## the aqueous oxidation of the Ge-Si bond of GeH(SiH3)(OH)-SiH3 (a cluster model of SiGe) by H2O2, 3 further explicit waters, etchant at 1 mol/L, multistep oxidation
ωB97M-V/SMD//B3LYP-D4 results
remark: this method missed its lab check; ωB97M-V's barriers for Ge and SiGe are far above those from measured etch rates
contribution of the gas-phase electronic energy to Δ‡G at T = 25 °C: -28.0 kJ/mol
continuum solvation contribution to the Gibbs energy of activation at 25 °C: 57.1 kJ/mol
ZPE contribution to ΔG‡ at 25 °C: 4.5 kJ/mol
thermal enthalpy contribution to the Gibbs free energy of activation at 25 °C: -1.2 kJ/mol
entropic contribution (−TΔS‡) to the Gibbs free energy of activation at 25 °C: 54.6 kJ/mol